First-principles data

Within r²SCAN, an O atom (bonded to 1 In and 2 Ga; 2.57 Å from the defect) at an O vacancy holding two H (charge 0; as two H on metals; the missing O was bonded to 3 In and 1 Ga; nearest metals In at 2.1 Å, Ga at 2.2 Å, In at 2.4 Å, In at 2.4 Å and Ga at 3.7 Å) in a-In–Ga–Zn–O with cation ratio In:Ga:Zn = 3:2:1 (remark: such values missed their lab check; a learned potential made the glass) is found to have an electric quadrupole coupling constant C_Q of the O-17 nucleus of 5.17 MHz and a quadrupolar asymmetry parameter ηQ of 0.70.